{"formula": "Al3In3Ga2P2As6", "sg": "Pm", "xc": "DFT-r2SCAN", "mean electron mass [m_e]": 0.10}